Crystal & Space group & Functional & Energy relative to the P41212 structure [meV/atom] \\
\hline
stishovite (silicon(IV) oxide) & No. 136 & SevenNet-0 (machine-learned potential) & 198.8 \\